Simulation summary

neutral V atom interacting with a neutral Sr atom in vacuum, lowest electronic state found, the interaction energy over the bare nuclei's repulsion
functional: scalar-relativistic r2SCAN
remark: not checked against measurements; r2SCAN's free V atom has a configuration that isn't the lowest in CCSD(T)
screening function Φ(R = 1.5 Å): 0.00174
screening function Φ(R = 1.6 Å): 0.00119
screening function Φ(R = 1.8 Å): 0.000525
screening function Φ(R = 2 Å): 0.000196
screening function Φ(R = 2.2 Å): 1.99e-05
screening function Φ(R = 2.4 Å): -7.77e-05